DFT results

According to ωB97M(2)//PBE0-D3(BJ), the gas-phase reaction ReCl3 → ReCl2 + Cl (remark: a ground state's spin is unsure) has a bond dissociation enthalpy at 298 K of 315.7 kJ/mol.

At the ωB97M-V//ωB97X-D3(BJ) level, formation of the Br⁺ fragment ion from gaseous ReBr4⁺ by neutral loss of ReBr3 (remark: not checked against measurements) shows a dissociation energy at 0 K of 6.23 eV.

According to transition-state theory on rev-vdW-DF2//r²SCAN+rVV10, the etch step (*Ge)2(*GeH)Ge(OH) + HF(g) + H2O(g) → (*Ge)2(*GeH)GeF + H2O(g) + H2O(g) (HF replacing OH, with H2O as the proton's relay) on Ge(100)-(2×1) with one OH and one H on each dimer, all OH on the same side of the dimer row (at a site where one Ge atom starts bonded to O at 1.80, Ge at 2.44, Ge at 2.45, Ge at 2.51 Å, 1.28 nm² cell) (remark: r2SCAN+rVV10 missed its lab check on barriers; the products lie above the transition state) has a log10 of the rate constant of crossing the barrier in s⁻¹ (from the adsorbed state, 25 °C) of 5.2, a log10 of the rate constant of crossing the barrier in s⁻¹ (from the adsorbed state, 250 °C) of 8.2 and a log10 of the rate constant of crossing the barrier in s⁻¹ (from the adsorbed state, 600 °C) of 9.8.

At the rev-vdW-DF2//r²SCAN+rVV10 level, the reaction phenol → OPh* + H* (by O-H scission, opening one of the surface's Si-O bonds) on OH-terminated amorphous SiO2 (4.1 OH nm⁻²) (1.45 nm² of surface per supercell) (remark: r2SCAN+rVV10 missed its lab check on barriers; a lower path may exist; one patch of a glass that a learned potential made; the adsorbed and transition states count from slightly different forms of the surface; the slab has a lower form) shows an activation barrier (from the adsorbed state) of 1.57 eV.

According to r²SCAN+rVV10, initially bare Cu(111), after adsorbing 4.6 O per nm² (0.66 nm² cell) has a mean Bader charge before the modification (surface Cu bonded to 1 O of the added atoms) of -0.03 e, a mean Bader charge after the modification (surface Cu bonded to 1 O of the added atoms) of 0.28 e, a mean length of the intact back bonds to Cu before the modification (surface Cu bonded to 1 O of the added atoms) of 2.513 Å and a mean length of the intact back bonds to Cu after the modification (surface Cu bonded to 1 O of the added atoms) of 2.530 Å.

According to DD-PBE0 on r²SCAN geometries, Ru_i in amorphous MgSiO3 (Fermi level at the middle of the band gap) (remark: not checked against measurements; a learned potential made the glass) has a most stable charge state of 1 e.

According to r2SCAN, O diffusion along the Σ9 (221)[1-10] symmetric tilt grain boundary in fcc Rh (remark: this method missed its lab check) has an activation energy including any defect formation (along [1-10]) of 0.19 eV, an activation energy including any defect formation (along [11-4]) of 1.53 eV, an activation energy in the easiest direction minus the bulk's of -1.34 eV and an activation energy in the easiest direction minus the bulk's, plus the segregation energy of -2.32 eV.

At the optB88-vdW//rev-vdW-DF2 level, the reaction HCl* → Cl* + H* on Ir(111) precovered with 5.8 CO per nm² (1.03 nm² cell) (remark: the same calculation in rev-vdW-DF2 missed its lab check on clean surfaces' barriers; it binds differently on the clean surface) shows an energy of the transition state less that on the clean surface, both relative to the gas of 0.01 eV.

According to r²SCAN-D4//ωB97X-D3(BJ), the gas-phase dissociative electron attachment e⁻ + tmeda → CH2NMe2⁻ + CH2NMe2 (parent molecule: tetramethylethylenediamine) (remark: not checked against measurements) has a thermochemical threshold energy at 0 K of 3.06 eV.

According to transition-state theory on r²SCAN+rVV10, the reaction [C5H6O2]H* + Ru(EtCp)2 → [C5H6O2]Ru(EtCp)* + EtCpH (Ru(EtCp)2 = bis(ethylcyclopentadienyl)ruthenium) at a full inhibitor layer of acetylacetone (enol) (bound by Hacac → C5H7O2* + ½ H2; 2.5 per nm²), less one molecule per cell, on clean (0001) surface of ruthenium (1.57 nm² slab cell, gas phase at 10 Pa) (remark: not checked against measurements; no saddle was found; the products lie above the transition state; with estimated vibrations) has a log10 of the net rate per site in s⁻¹, ignoring competing reactions (150 °C) of -3.3, a log10 of the net rate per site in s⁻¹, ignoring competing reactions (250 °C) of -2.9 and a log10 of the net rate per site in s⁻¹, ignoring competing reactions (350 °C) of -2.6.

According to RPBE, a 5-atom Cu cluster on Mo(110), with half a layer of O in threefold hollows (2×1) (lowest form found, unreacted with the surface) (remark: the same calculation in r2SCAN+rVV10 missed its lab check; a larger cell may hold a lower, longer shape) has a binding energy per atom against isolated adatoms (positive if bound) of 0.16 eV, an energy to detach one atom as an isolated adatom of 0.12 eV, an energy per atom relative to the bulk metal of 0.73 eV and a binding energy per atom against free atoms (positive if bound) of 2.31 eV.

According to rev-vdW-DF2, CH3 on the N/Ti-terminated (100) surface of TiN (remark: this method missed its lab check on binding energies) has a harmonic free energy of adsorption at 10 Pa (200 °C) of -0.68 eV, a harmonic free energy of adsorption at 10 Pa (300 °C) of -0.46 eV and a harmonic free energy of adsorption at 10 Pa (400 °C) of -0.24 eV.

At the CCSD(T)//ωB97X-D3(BJ) level, the gas-phase ion-pair formation e⁻ + InOBr → InO⁺ (as loosely held pieces) + Br⁻ + e⁻ (remark: not checked against measurements) shows a thermochemical threshold energy at 0 K of 8.41 eV.

At the r²SCAN ΔSCF on r²SCAN+rVV10 geometries level, a Hf atom (bonded to 4 N and C, and to 2 O of the surface) of intact adsorbed Hf(NEtMe)4 on hydroxylated monoclinic HfO2(-111), with 2.3 terminal OH and 2.3 bridging OH per nm² (coverage 0.76 per nm²) (remark: not checked against measurements; less sure for a transition metal in a compound) shows a core-level Hf 4f7/2 binding-energy shift (relative to Hf bonded to 4 N in gaseous Hf(NEtMe)4) of 0.78 eV, an initial-state part of the Hf 4f7/2 shift (relative to Hf bonded to 4 N in gaseous Hf(NEtMe)4) of 1.81 eV and a final-state (screening) part of the Hf 4f7/2 shift (relative to Hf bonded to 4 N in gaseous Hf(NEtMe)4) of -1.03 eV.

According to r2SCAN, an O atom (bonded to 1 In, 1 Ga and 1 Zn; to 1 In, 1 Ga and 2 Zn without the defect; 3.13 Å from the defect) at interstitial H (charge -1; as a hydroxyl; nearest metals Zn at 2.5 Å, Ga at 2.6 Å, Zn at 2.6 Å, Ga at 2.8 Å and In at 2.8 Å) in amorphous phase of InGaZnO4 (270 K/ps quench) (remark: such values missed their lab check; a learned potential made the glass; it may ionize in a larger cell; metals trap two of the electrons, and in HSE06 such forms are almost never as stable as charge +1) has a quadrupole coupling C_Q of ¹⁷O of 4.39 MHz and a field-gradient asymmetry η of 0.46.

At the LAK on r²SCAN geometries level, an O atom (neighbours In at 2.09 Å (which has 5 O), In at 2.15 Å (6 O), In at 2.36 Å (5 O), In at 2.41 Å (5 O); 3.05 Å from the defect) at an O vacancy (charge +1; the missing O was bonded to 2 In and 2 Zn; nearest metals In at 2.0 Å, Zn at 2.0 Å, In at 2.5 Å, Zn at 2.7 Å and Zn at 3.1 Å) in a-InGaZnO (In:Ga:Zn = 5:1:6) (remark: not checked against measurements; a learned potential made the glass; it may ionize in a larger cell; this form is never the stable one in HSE06) shows an isotropic ¹⁷O hyperfine coupling of -92.0 MHz, a principal ¹⁷O hyperfine value (smallest in size) of -85.0 MHz, a principal ¹⁷O hyperfine value (middle in size) of -86.0 MHz and a principal ¹⁷O hyperfine value (largest in size) of -105 MHz.